Computed values

With PET-OMAD-S+D3(BJ) (machine-learned potential), we obtain for MoSeTe (R3m, #160) a G_Hill of 51.88 GPa, an isotropic Young's modulus in the Voigt–Reuss–Hill (VRH) scheme of 130.2 GPa, an elastic stiffness constant C11 of 213.0 GPa, an elastic stiffness constant C12 of 25.39 GPa, an elastic stiffness constant C13 of 38.89 GPa and an elastic stiffness constant C33 of 168.3 GPa. Calculations on Zn7HgSeS7 (Pm, #6) with Stillinger-Weber (force field) yield a G_Hill of 28.33 GPa, an isotropic Young's modulus in the Voigt–Reuss–Hill (VRH) scheme of 76.23 GPa, a highest Γ-point phonon frequency of the simulation cell of 464.4 cm-1 and a ΔH_mix relative to HgZn7S8 (Pm) and HgZn7Se8 (Pm) of 5.115 meV atom⁻¹. Calculations on InCuCoSb (Pmn21, #31) with SevenNet-l3i5 (machine-learned potential) yield a G_Hill of 20.79 GPa, an isotropic Young's modulus in the Voigt–Reuss–Hill (VRH) scheme of 58.19 GPa and a Voigt-Reuss-Hill Poisson ratio ν_VRH of 0.399. Calculations on ilmenite-type TaLiO3 with MACE-MPA-0 (machine-learned potential) yield a G_Hill of 37.81 GPa, an isotropic Young's modulus in the Voigt–Reuss–Hill (VRH) scheme of 98.29 GPa, an elastic stiffness constant C11 of 205.6 GPa, an elastic stiffness constant C12 of 85.66 GPa, an elastic stiffness constant C13 of 18.49 GPa and an elastic stiffness constant C33 of 125.8 GPa. Experiment gives TaLiO3 (R3c) a Young's modulus of 200 GPa (approximate value). Experiment gives TaLiO3 (trigonal, R3c) a shear modulus of 92.02 GPa (298 K, Hill average of measured adiabatic single-crystal elastic constants). Calculations on SnSiO4 (C2221, #20) with SevenNet-l3i5 (machine-learned potential) yield a G_Hill of 15.95 GPa and an isotropic Young's modulus in the Voigt–Reuss–Hill (VRH) scheme of 29.36 GPa. With PET-OMAD-S+D3(BJ) (machine-learned potential), we obtain for Bi2Sb2S3Te3 (Cm, #8) a G_Hill of 19.33 GPa and an isotropic Young's modulus in the Voigt–Reuss–Hill (VRH) scheme of 49.89 GPa. Calculations on Al6As3Sb2P (Cm, #8) with MACE-MPA-0+D3(BJ) (machine-learned potential) yield a G_Hill of 32.87 GPa, an isotropic Young's modulus in the Voigt–Reuss–Hill (VRH) scheme of 86.67 GPa, a highest Γ-point phonon frequency of the simulation cell of 407.8 cm-1 and a ΔH_mix relative to Al2AsSb (R3m) and Al2AsP (R3m) of -1.268 meV atom⁻¹. With EAM (force field), we obtain for AgAl3 (Pm-3m, #221) a G_Hill of 27.49 GPa, an isotropic Young's modulus in the Voigt–Reuss–Hill (VRH) scheme of 75.30 GPa, a mixing energy relative to Al and Ag in the Fm-3m structure of -29.72 meV atom⁻¹, a Voigt-Reuss-Hill Poisson ratio ν_VRH of 0.369, an isotropic aggregate V_P of 5.319 km/s and a polycrystalline transverse sound velocity of 2.420 km/s. With PET-OMat-S (machine-learned potential), we obtain for GaBAl6N8 (F-43m) a G_Hill of 130.8 GPa, an isotropic Young's modulus in the Voigt–Reuss–Hill (VRH) scheme of 321.7 GPa, a highest Γ-point phonon frequency of the simulation cell of 762.6 cm-1 and a ΔH_mix relative to GaAl3N4 (P-43m) and BAl3N4 (P-43m) of 39.93 meV atom⁻¹. Calculations on In9Ga3Se9Te2S (P31m) with MACE-MPA-0+D3(BJ) (machine-learned potential) yield a G_Hill of 14.06 GPa, an isotropic Young's modulus in the Voigt–Reuss–Hill (VRH) scheme of 35.87 GPa, a highest Γ-point phonon frequency of the simulation cell of 280.4 cm-1 and a ΔH_mix relative to In3GaSe3S (P3m1) and In3GaSe3Te (P3m1) of -2.275 meV atom⁻¹. With SevenNet-l3i5 (machine-learned potential), we obtain for Eu4ClF7 (P-43m, #215) a G_Hill of 7.14 GPa, an isotropic Young's modulus in the Voigt–Reuss–Hill (VRH) scheme of 20.59 GPa, a highest Γ-point phonon frequency of the simulation cell of 291.2 cm-1 and a ΔH_mix relative to EuF2 (Fm-3m) and EuCl2 (Fm-3m) of 59.66 meV atom⁻¹. With PET-OMAD-S (machine-learned potential), we obtain for ScHf2N3 (Immm, #71) a G_Hill of 169.1 GPa, an isotropic Young's modulus in the Voigt–Reuss–Hill (VRH) scheme of 409.0 GPa, a highest Γ-point phonon frequency of the simulation cell of 557.0 cm-1, a ΔH_mix relative to HfN (Fm-3m) and ScN (Fm-3m) of -70.04 meV atom⁻¹, a Voigt-Reuss-Hill Poisson ratio ν_VRH of 0.210 and an isotropic aggregate V_P of 6.492 km/s. Calculations on Si3Ge2Sn (P3m1, #156) with GFN1-xTB (tight binding) yield a G_Hill of 30.26 GPa, an isotropic Young's modulus in the Voigt–Reuss–Hill (VRH) scheme of 79.57 GPa, an elastic stiffness constant C11 of 113.3 GPa, an elastic stiffness constant C12 of 50.65 GPa, an elastic stiffness constant C13 of 45.09 GPa and an elastic stiffness constant C33 of 137.4 GPa. With PET-OMat-S (machine-learned potential), we obtain for AlWCN (P3m1) a G_Hill of 58.70 GPa, an isotropic Young's modulus in the Voigt–Reuss–Hill (VRH) scheme of 161.0 GPa, an elastic stiffness constant C11 of 317.8 GPa, an elastic stiffness constant C12 of 179.1 GPa, an elastic stiffness constant C13 of 114.8 GPa and an elastic stiffness constant C33 of 424.4 GPa. With PET-OMAD-S (machine-learned potential), we obtain for Hg4Cd4TeS3Se4 (R3m, #160) a G_Hill of 13.52 GPa, an isotropic Young's modulus in the Voigt–Reuss–Hill (VRH) scheme of 37.29 GPa, an elastic stiffness constant C11 of 75.90 GPa, an elastic stiffness constant C12 of 42.56 GPa, an elastic stiffness constant C13 of 37.11 GPa and an elastic stiffness constant C33 of 77.73 GPa. Calculations on Al2GaP3 (Imm2, #44) with r2SCAN meta-GGA yield a G_Hill of 53.40 GPa and an isotropic Young's modulus in the Voigt–Reuss–Hill (VRH) scheme of 133.7 GPa. Calculations on TaSiC2 (R3m) with PET-OMat-S (machine-learned potential) yield a G_Hill of 88.46 GPa, an isotropic Young's modulus in the Voigt–Reuss–Hill (VRH) scheme of 230.2 GPa, an elastic stiffness constant C11 of 353.6 GPa, an elastic stiffness constant C12 of 111.8 GPa, an elastic stiffness constant C13 of 101.2 GPa and an elastic stiffness constant C33 of 400.9 GPa. Calculations on zinc-blende SiGe with r2SCAN meta-GGA yield a G_Hill of 63.85 GPa, an isotropic Young's modulus in the Voigt–Reuss–Hill (VRH) scheme of 152.9 GPa, a mixing energy relative to Ge and Si in the Fd-3m structure of 13.78 meV atom⁻¹, a Voigt-Reuss-Hill Poisson ratio ν_VRH of 0.198, an isotropic aggregate V_P of 6.572 km/s and a polycrystalline transverse sound velocity of 4.034 km/s. With PET-OMat-S (machine-learned potential), we obtain for Ti5Te2Se2 (C2/m, #12) a G_Hill of 44.10 GPa and an isotropic Young's modulus in the Voigt–Reuss–Hill (VRH) scheme of 108.6 GPa. Calculations on Al2ScInO6 (R3, #146) with SevenNet-l3i5 (machine-learned potential) yield a G_Hill of 92.02 GPa, an isotropic Young's modulus in the Voigt–Reuss–Hill (VRH) scheme of 234.6 GPa, an elastic stiffness constant C11 of 350.3 GPa, an elastic stiffness constant C12 of 156.3 GPa, an elastic stiffness constant C13 of 91.03 GPa and an elastic stiffness constant C33 of 237.8 GPa. Calculations on CuAu-ordered Ga2AsP (P-4m2, #115) with PBE+D3 yield a G_Hill of 44.33 GPa, an isotropic Young's modulus in the Voigt–Reuss–Hill (VRH) scheme of 109.9 GPa, a ΔH_mix relative to GaAs (F-43m) and GaP (F-43m) of 7.639 meV atom⁻¹, a Voigt-Reuss-Hill Poisson ratio ν_VRH of 0.240, an isotropic aggregate V_P of 5.311 km/s and a polycrystalline transverse sound velocity of 3.107 km/s. With PET-OMAD-S (machine-learned potential), we obtain for Ti6C5N (C2/m, #12) a G_Hill of 160.7 GPa and an isotropic Young's modulus in the Voigt–Reuss–Hill (VRH) scheme of 402.0 GPa. With MEAM (force field), we obtain for Ni3Al4 (C2/m) (remark: doubtful: it relaxed to a cell whose proportions differ from the given one's by over 8%) a G_Hill of 45.69 GPa and an isotropic Young's modulus in the Voigt–Reuss–Hill (VRH) scheme of 120.9 GPa. With SevenNet-0 (machine-learned potential), we obtain for Zn2Mg2CdO5 (Cm, #8) a G_Hill of 36.81 GPa, an isotropic Young's modulus in the Voigt–Reuss–Hill (VRH) scheme of 99.69 GPa, a highest Γ-point phonon frequency of the simulation cell of 538.8 cm-1 and a ΔH_mix relative to CdZn4O5 (Cm) and CdMg4O5 (Cm) of -4.469 meV atom⁻¹. With PET-MAD-S 1.6 (machine-learned potential), we obtain for Ta2Zr4HfN7 (C2/m, #12) a G_Hill of 110.4 GPa, an isotropic Young's modulus in the Voigt–Reuss–Hill (VRH) scheme of 284.6 GPa and a highest Γ-point phonon frequency of the simulation cell of 521.7 cm-1. With PET-OMat-S+D3(BJ) (machine-learned potential), we obtain for Sn3S2Se4 (Cm, #8) a G_Hill of 18.57 GPa, an isotropic Young's modulus in the Voigt–Reuss–Hill (VRH) scheme of 47.32 GPa and a Voigt-Reuss-Hill Poisson ratio ν_VRH of 0.274. With PET-MAD-S 1.6+D3(BJ) (machine-learned potential), we obtain for WAsBr (P63mc) a G_Hill of 22.29 GPa, an isotropic Young's modulus in the Voigt–Reuss–Hill (VRH) scheme of 58.20 GPa, an elastic stiffness constant C11 of 158.8 GPa, an elastic stiffness constant C12 of 51.42 GPa, an elastic stiffness constant C13 of 17.16 GPa and an elastic stiffness constant C33 of 48.08 GPa. Calculations on Ti12BCSi4 (P-62m) with PET-OMat-S (machine-learned potential) yield a G_Hill of 93.61 GPa, an isotropic Young's modulus in the Voigt–Reuss–Hill (VRH) scheme of 231.9 GPa, an elastic stiffness constant C11 of 274.6 GPa, an elastic stiffness constant C12 of 82.01 GPa, an elastic stiffness constant C13 of 99.75 GPa and an elastic stiffness constant C33 of 222.3 GPa. With DFT (PBE), we obtain for Al2GaInAs2Sb2 (Fmm2, #42) a G_Hill of 29.98 GPa, an isotropic Young's modulus in the Voigt–Reuss–Hill (VRH) scheme of 75.35 GPa, a highest Γ-point phonon frequency of the simulation cell of 323.1 cm-1 and a ΔH_mix relative to GaAlAsSb (Pmm2) and InAlAsSb (Pmm2) of -0.589 meV atom⁻¹. Calculations on GaInSc2O6 (R3, #146) with DFT (PBEsol) yield a G_Hill of 74.15 GPa, an isotropic Young's modulus in the Voigt–Reuss–Hill (VRH) scheme of 196.3 GPa, a highest Γ-point phonon frequency of the simulation cell of 634.0 cm-1, a ΔH_mix relative to ScInO3 (R3c) and ScGaO3 (R3c) of 10.69 meV atom⁻¹, a Voigt-Reuss-Hill Poisson ratio ν_VRH of 0.324 and an isotropic aggregate V_P of 7.258 km/s. With PET-OMat-S (machine-learned potential), we obtain for Ge3Si3N8 (Cc, #9) a G_Hill of 111.5 GPa and an isotropic Young's modulus in the Voigt–Reuss–Hill (VRH) scheme of 280.1 GPa. Calculations on Ca6SiGeN2 (Fm-3m, #225) with PET-OMat-S (machine-learned potential) yield a G_Hill of 38.47 GPa, an isotropic Young's modulus in the Voigt–Reuss–Hill (VRH) scheme of 93.39 GPa, a highest Γ-point phonon frequency of the simulation cell of 398.2 cm-1, a ΔH_mix relative to Ca3GeN (Pm-3m) and Ca3SiN (Pm-3m) of 0.187 meV atom⁻¹, a Voigt-Reuss-Hill Poisson ratio ν_VRH of 0.214 and an isotropic aggregate V_P of 6.202 km/s.